Calculations on indium gallium aluminum arsenide (In2GaAl3As6) (Cm, #8) with r²SCAN yield a ρ_calc of 4.671 g cm⁻³, an average nearest-neighbor distance of 2.479 angstrom, an a of 13.63 angstrom, a unit-cell parameter b of 4.110 angstrom, a cell length c of 11.64 angstrom and a conventional unit cell angle β of 115.2 deg.
Calculations on CuS3Sc3Te2 (P-62m, #189) with PBE yield a ρ_calc of 3.054 g cm⁻³, an average nearest-neighbor distance of 2.423 angstrom, an a of 9.106 angstrom, a cell length c of 4.162 angstrom and an average bond length from Te to its 3 closest atoms of 2.852 angstrom.
With PBEsol, we obtain for hafnium niobium vanadium oxide (HfNb2VO8) (Pmmm, #47) a ρ_calc of 6.538 g cm⁻³, an average nearest-neighbor distance of 2.012 angstrom, an a of 3.052 angstrom, a unit-cell parameter b of 6.669 angstrom, a cell length c of 6.779 angstrom and an average bond length from V to its 6 closest atoms of 2.039 angstrom.
Calculations on ordered Al1.5In0.5O3 (Pc, #7) with PBE yield a ρ_calc of 5.121 g cm⁻³, an average nearest-neighbor distance of 1.916 angstrom, an a of 5.003 angstrom, a unit-cell parameter b of 5.149 angstrom, a cell length c of 8.857 angstrom and a conventional unit cell angle β of 124.0 deg.
Calculations on Hg3ZnSe2S2 (Pm) with PBEsol yield a ρ_calc of 7.236 g cm⁻³, an average nearest-neighbor distance of 2.469 angstrom, an a of 7.205 angstrom, a unit-cell parameter b of 4.155 angstrom, a cell length c of 7.239 angstrom and a conventional unit cell angle β of 109.7 deg.
With PBEsol, we obtain for TaNbSi2C4 (P-42m) a ρ_calc of 6.413 g cm⁻³, an average nearest-neighbor distance of 1.962 angstrom, an average bond length from Nb to its 4 closest atoms of 2.077 angstrom and an average bond length from Ta to its 4 closest atoms of 2.074 angstrom.
With r²SCAN, we obtain for GeHf3Rh3Si2 (P-6, #174) a ρ_calc of 11.38 g cm⁻³, an average nearest-neighbor distance of 2.562 angstrom, an a of 6.511 angstrom, a cell length c of 3.867 angstrom, an average bond length from Ge to its 9 closest atoms of 2.693 angstrom and an average bond length from Si to its 9 closest atoms of 2.613 angstrom.
With r²SCAN, we obtain for Y4In3Cu (Im-3m) a ρ_calc of 6.244 g cm⁻³, an average nearest-neighbor distance of 3.207 angstrom, an a of 7.406 angstrom, an average bond length from Cu to its 8 closest atoms of 3.207 angstrom and an average bond length from In to its 8 closest atoms of 3.207 angstrom.
Calculations on B4Ge (Cm, #8) with PBEsol yield a ρ_calc of 3.896 g cm⁻³, an average nearest-neighbor distance of 1.782 angstrom, an a of 8.908 angstrom, a unit-cell parameter b of 6.551 angstrom, a cell length c of 5.714 angstrom and a conventional unit cell angle β of 117.3 deg.
With PBE, we obtain for ordered Mg0.25Zn0.75Te (P-43m, #215) a ρ_calc of 4.936 g cm⁻³, an average nearest-neighbor distance of 2.702 angstrom, an a of 6.265 angstrom, an average bond length from Zn to its 4 closest atoms of 2.690 angstrom and an average bond length from Mg to its 4 closest atoms of 2.785 angstrom.
With PBEsol, we obtain for AlAsGa2InPSb2 (Cm, #8) a ρ_calc of 4.997 g cm⁻³, an average nearest-neighbor distance of 2.486 angstrom, an a of 13.93 angstrom, a unit-cell parameter b of 4.202 angstrom, a cell length c of 7.268 angstrom and a conventional unit cell angle β of 99.91 deg.
Calculations on CdZn5S6 (P3m1) with LDA yield a ρ_calc of 4.508 g cm⁻³, an average nearest-neighbor distance of 2.307 angstrom, an a of 3.782 angstrom, a cell length c of 18.79 angstrom and an average bond length from S to its 4 closest atoms of 2.329 angstrom.
With PBE, we obtain for intermetallic Nb3Co3Ni5 (Cm, #8) a ρ_calc of 9.032 g cm⁻³, an average nearest-neighbor distance of 2.555 angstrom, an a of 8.262 angstrom, a unit-cell parameter b of 3.647 angstrom, a cell length c of 9.469 angstrom and a conventional unit cell angle β of 105.1 deg.
With PBE+D3(BJ), we obtain for S2Sb4Se3Te (Pm, #6) a ρ_calc of 5.771 g cm⁻³, an average nearest-neighbor distance of 2.770 angstrom, an a of 6.962 angstrom, a unit-cell parameter b of 4.018 angstrom, a cell length c of 9.708 angstrom and a conventional unit cell angle β of 104.0 deg.
Calculations on thallium strontium iodide (TlSrI3) (Cmcm, #63) with r²SCAN yield a ρ_calc of 5.101 g cm⁻³, an average nearest-neighbor distance of 3.318 angstrom, an a of 4.745 angstrom, a unit-cell parameter b of 15.39 angstrom, a cell length c of 11.99 angstrom and an average bond length from Sr to its 6 closest atoms of 3.286 angstrom.
Calculations on Ag2Co2Ge3Si (Pm, #6) with PBEsol yield a ρ_calc of 8.121 g cm⁻³, an average nearest-neighbor distance of 2.378 angstrom, an a of 5.483 angstrom, a unit-cell parameter b of 3.420 angstrom, a cell length c of 6.320 angstrom and a conventional unit cell angle β of 90.28 deg.
Calculations on Hf2Nb2C2PN (I4/mmm) with PBEsol yield a ρ_calc of 9.996 g cm⁻³, an average nearest-neighbor distance of 2.247 angstrom, an a of 4.694 angstrom, a cell length c of 9.226 angstrom, an average bond length from N to its 6 closest atoms of 2.276 angstrom and an average bond length from P to its 6 closest atoms of 2.390 angstrom.
With PBE, we obtain for Al3BN4 (P-43m, #215) a ρ_calc of 3.269 g cm⁻³, an average nearest-neighbor distance of 1.746 angstrom, an a of 4.218 angstrom, an average bond length from B to its 4 closest atoms of 1.661 angstrom and an average bond length from Al to its 4 closest atoms of 1.888 angstrom.
With r²SCAN, we obtain for CdMg2O3 (R3) a ρ_calc of 4.364 g cm⁻³, an average nearest-neighbor distance of 2.000 angstrom, an a of 5.839 angstrom, a cell length c of 16.16 angstrom and an average bond length from Mg to its 4 closest atoms of 1.994 angstrom.
With PBEsol, we obtain for C3NTi4 (Pm-3m, #221) a ρ_calc of 5.154 g cm⁻³, an average nearest-neighbor distance of 2.135 angstrom, an a of 4.269 angstrom, an average bond length from N to its 6 closest atoms of 2.135 angstrom and an average bond length from C to its 6 closest atoms of 2.135 angstrom.
With PBE, we obtain for Au4N3Br2Cl (C2) a ρ_calc of 8.184 g cm⁻³, an average nearest-neighbor distance of 2.171 angstrom, an a of 11.64 angstrom, a unit-cell parameter b of 5.307 angstrom, a cell length c of 8.360 angstrom and a conventional unit cell angle β of 126.3 deg.
With PBEsol, we obtain for B2 AlCo (Pm-3m) a ρ_calc of 6.295 g cm⁻³, an average nearest-neighbor distance of 2.451 angstrom, an average bond length from Al to its 12 closest atoms of 2.577 angstrom and an average bond length from Co to its 12 closest atoms of 2.577 angstrom. When it is measured, the density is 6.04 g/cm³.
Calculations on GeHfN4O2Si2 (P1, #1) with LDA yield a ρ_calc of 4.798 g cm⁻³, an average nearest-neighbor distance of 1.708 angstrom, an a of 5.102 angstrom, a unit-cell parameter b of 5.522 angstrom, a cell length c of 5.557 angstrom and an average bond length from Ge to its 4 closest atoms of 1.813 angstrom.
Calculations on Ag2PS6Sb (Cm, #8) with r²SCAN yield a ρ_calc of 3.970 g cm⁻³, an average nearest-neighbor distance of 2.228 angstrom, an a of 11.78 angstrom, a unit-cell parameter b of 7.141 angstrom, a cell length c of 6.853 angstrom and a conventional unit cell angle β of 125.6 deg.
Calculations on Al2Ga2SSe5 (Cm, #8) with PBEsol yield a ρ_calc of 4.794 g cm⁻³, an average nearest-neighbor distance of 2.420 angstrom, an a of 16.03 angstrom, a unit-cell parameter b of 3.765 angstrom, a cell length c of 7.284 angstrom and a conventional unit cell angle β of 102.2 deg.
Calculations on barium germanate (BaGeO3) (P6_3/mmc, #194) with PBEsol yield a ρ_calc of 6.123 g cm⁻³, an a of 5.723 angstrom, a cell length c of 4.932 angstrom and an average bond length from Ge to its 6 closest atoms of 1.925 angstrom. Experimentally, BaGeO3 (hexagonal) has a density of 4.73 g/cm³.
With PBEsol, we obtain for rubidium aluminum gallium oxide (Rb2AlGaO4) (I-4m2, #119) a ρ_calc of 4.006 g cm⁻³, an average nearest-neighbor distance of 2.161 angstrom, an average bond length from Al to its 4 closest atoms of 1.737 angstrom and an average bond length from Ga to its 4 closest atoms of 1.810 angstrom.
Calculations on Hf2NiPtGe2 (P-4m2) with PBEsol yield a ρ_calc of 11.86 g cm⁻³, an average nearest-neighbor distance of 2.568 angstrom, an a of 4.196 angstrom, a cell length c of 18.04 angstrom and an average bond length from Hf to its 4 closest atoms of 2.582 angstrom.
With LDA, we obtain for ScGa3O6 (R3) a ρ_calc of 5.863 g cm⁻³, an average nearest-neighbor distance of 1.930 angstrom, an a of 5.039 angstrom, a cell length c of 13.53 angstrom and an average bond length from Ga to its 6 closest atoms of 1.995 angstrom.
Calculations on Ba2ZrTiO6 (P4/mmm) with PBEsol yield a ρ_calc of 6.229 g cm⁻³, an average nearest-neighbor distance of 2.178 angstrom, an a of 5.755 angstrom, a cell length c of 4.102 angstrom and an average bond length from Ba to its 8 closest atoms of 2.884 angstrom.
Calculations on InGa3Sb4 (P-43m) with r²SCAN yield a ρ_calc of 5.540 g cm⁻³, an average nearest-neighbor distance of 2.689 angstrom, an a of 6.241 angstrom, an average bond length from In to its 4 closest atoms of 2.791 angstrom and an average bond length from Ga to its 4 closest atoms of 2.674 angstrom.
Calculations on Si7Ge (Cm) with r²SCAN yield a ρ_calc of 2.740 g cm⁻³, an average nearest-neighbor distance of 2.355 angstrom, an a of 14.37 angstrom, a unit-cell parameter b of 3.847 angstrom, a cell length c of 6.662 angstrom and a conventional unit cell angle β of 117.6 deg.